Computed values

Task: estimate the r2SCAN-D4/SMD//B3LYP-D4 with 12 explicit outer waters result for the proton dissociation step [Ga(C6H5N3)(H2O)5]^3+ <=> [Ga(C6H5N3)(OH)(H2O)4]^2+ + H^+ in water (ligand, in any protonation state: benzotriazole) (remark: the same calculation in ωB97M-V/SMD missed its lab check; the method's mean absolute error on like measurements is 2.6 log units).
Answer: −log₁₀ K_a (T = 25 °C) -0.6

Q: What does transition-state theory on rev-vdW-DF2//r2SCAN+rVV10 give for the reaction OctPO3H2 → C8H18O3P* + H* (by O-H scission, opening one of the surface's Si-N bonds; OctPO3H2 = octylphosphonic acid) on a-Si3N4 with an areal density of 4.3 per nm² for NH2 and 4.3 per nm² for NH (2.33 nm² supercell, gas pressure 10 Pa) (remark: this method missed its lab check on sticking probabilities; a higher saddle may lie on the way; its edge-sharing tetrahedra may be unusually reactive; one patch of a glass that a learned potential made; the slab has a lower form)?
A: The base-10 logarithm of the unimolecular rate constant from the adsorbed state in s⁻¹ at 250 °C is 12.1.